DFT results

conversion of cyclic BBB to open-chain BBB (both adsorbed) on Mo(110) by harmonic transition-state theory on r²SCAN+rVV10//rev-vdW-DF2 (remark: the same calculation in rev-vdW-DF2 missed its lab check on barriers) -> lg(k_fwd/s⁻¹) at 200 °C 11.9, lg(k_fwd/s⁻¹) at 300 °C 12.1, lg(k_fwd/s⁻¹) at 400 °C 12.2, log10(k_rev/s⁻¹) at 300 °C 3.6
CH3N(CH2)CH3(ads) → CH3N(CH)CH3(ads) + H(ads) on the Ru(0001) surface by harmonic transition-state theory on RPBE//rev-vdW-DF2 -> lg(k_fwd/s⁻¹) at 200 °C 10.3, lg(k_fwd/s⁻¹) at 300 °C 10.8, lg(k_fwd/s⁻¹) at 400 °C 11.1, log10(k_rev/s⁻¹) at 300 °C, per site at unit coverages 7.8
the reaction CH2C(O)CHCCHC* → CCHCCHCO* + CH2* on Rh(111) by harmonic transition-state theory on RPBE//rev-vdW-DF2 -> lg(k_fwd/s⁻¹) at 200 °C 3.6, lg(k_fwd/s⁻¹) at 300 °C 5.4, lg(k_fwd/s⁻¹) at 400 °C 6.7, log10(k_rev/s⁻¹) at 300 °C, per site at unit coverages 6.1
reaction acac* + HI* → Hacac* + I* on Ir(111), Hacac: acetylacetone (enol), acac: acetylacetonate by harmonic transition-state theory on r²SCAN+rVV10//rev-vdW-DF2 (remark: the same calculation in rev-vdW-DF2 missed its lab check on barriers; the path may rise further; only an estimate, as no saddle converged) -> log10 of the forward rate coefficient in s⁻¹ per surface site at 200 °C, for unit coverages of the reactants 5.3, log10 of the forward rate coefficient in s⁻¹ per surface site at 300 °C, for unit coverages of the reactants 6.6, log10 of the forward rate coefficient in s⁻¹ per surface site at 400 °C, for unit coverages of the reactants 7.5, log10(k_rev/s⁻¹) at 300 °C, per site at unit coverages -7.8